DFT results

According to MS0, CdZn$_7$S$_6$Se$_2$ (space group P1, No. 1) has a calculated max. energy gap near E$_F$ of 2.154 eV and a calculated energy separation between the highest filled and lowest empty states of 2.154 eV.
At the DFT-HSE06 level, the Al$_{Hg}$ defect in BeHg$_3$Te$_4$ (space group P$\bar{4}$3m, No. 215) (1 in every 12 substituted) shows a calculated max. energy gap near E$_F$ of 0.831 eV and a calculated energy separation between the highest filled and lowest empty states of 0.000 eV.
At the DFT (LDA) level, the Pb$_{Sb}$ defect (site 2 of 3) in Ge$_2$BiSb$_3$Te$_8$ (space group Cm, No. 8) (1 in every 9 substituted) shows a calculated max. energy gap near E$_F$ of 0.200 eV and a calculated energy separation between the highest filled and lowest empty states of 0.000 eV.
At the HSEsol level, a neutral Al-site vacancy (V_{Al}) in orthorhombic InGaAl2P4 (space group Amm2, #38) (32 atoms/cell) shows a calculated max. energy gap near E$_F$ of 0.551 eV, a calculated energy separation between the highest filled and lowest empty states of 0.551 eV, a total magnetization of the cell of 1 μ_B and a maximum spin magnetic moment on a single atom of 0.234 μ_B.